Simulation summary

PBEsol+DMFT gives Sc$_{3}$TiZn$_{4}$ (P4/mmm) a highest long-lived on-site d-electron moment in the paramagnetic (PM) phase of 0.454 Bohr magnetons, a largest equal-time local magnetic moment of any d shell of 1.795 Bohr magnetons and a mass enhancement m*/m of 1.126.
PBEsol+DMFT predicts that Mn3Mo (Immm) (-0.8% biaxial strain in the (001) plane) has a highest long-lived on-site d-electron moment in the paramagnetic (PM) phase of 1.452 Bohr magnetons, a largest equal-time local magnetic moment of any d shell of 2.404 Bohr magnetons and a mass enhancement m*/m of 2.699.
PBEsol+DMFT predicts that Rb2NbSeCl5 (I4mm) has a highest long-lived on-site d-electron moment in the paramagnetic (PM) phase of 0.000 Bohr magnetons and a largest equal-time local magnetic moment of any d shell of 1.565 Bohr magnetons.
PBEsol+DMFT predicts that Ti$_{3}$Mo$_{2}$ (I4/mmm) has a highest long-lived on-site d-electron moment in the paramagnetic (PM) phase of 0.184 Bohr magnetons, a largest equal-time local magnetic moment of any d shell of 1.764 Bohr magnetons and a mass enhancement m*/m of 1.168.
PBEsol+DMFT gives NbFe4Pd (F-43m) a highest long-lived on-site d-electron moment in the paramagnetic (PM) phase of 1.425 Bohr magnetons, a largest equal-time local magnetic moment of any d shell of 2.213 Bohr magnetons and a mass enhancement m*/m of 3.311.
PBEsol+DMFT gives LaY$_{3}$Co$_{4}$ (Imm2) a highest long-lived on-site d-electron moment in the paramagnetic (PM) phase of 0.489 Bohr magnetons, a largest equal-time local magnetic moment of any d shell of 1.488 Bohr magnetons and a mass enhancement m*/m of 1.857.
PBEsol+DMFT predicts that Ti$_{3}$Te$_{2}$ (I4/mmm) has a highest long-lived on-site d-electron moment in the paramagnetic (PM) phase of 0.242 Bohr magnetons, a largest equal-time local magnetic moment of any d shell of 1.676 Bohr magnetons and a mass enhancement m*/m of 1.245.
PBEsol+DMFT gives Ni$_{5}$SiAs (P4/mmm) a highest long-lived on-site d-electron moment in the paramagnetic (PM) phase of 0.060 Bohr magnetons, a largest equal-time local magnetic moment of any d shell of 0.997 Bohr magnetons and a mass enhancement m*/m of 1.330.
PBEsol+DMFT gives VCu$_{2}$ (P6/mmm) a highest long-lived on-site d-electron moment in the paramagnetic (PM) phase of 0.349 Bohr magnetons, a largest equal-time local magnetic moment of any d shell of 1.996 Bohr magnetons and a mass enhancement m*/m of 1.384.
PBEsol+DMFT gives bcc V a highest long-lived on-site d-electron moment in the paramagnetic (PM) phase of 0.336 Bohr magnetons, a largest equal-time local magnetic moment of any d shell of 1.929 Bohr magnetons and a mass enhancement m*/m of 1.353.
PBEsol+DMFT predicts that Ba2ScRuO6 (No. 225) (remark: not the ground state) has a highest long-lived on-site d-electron moment in the paramagnetic (PM) phase of 2.312 Bohr magnetons and a largest equal-time local magnetic moment of any d shell of 2.636 Bohr magnetons.
PBEsol+DMFT predicts that CMo$_{2}$ (P-3m1) has a highest long-lived on-site d-electron moment in the paramagnetic (PM) phase of 0.075 Bohr magnetons, a largest equal-time local magnetic moment of any d shell of 1.750 Bohr magnetons and a mass enhancement m*/m of 1.106.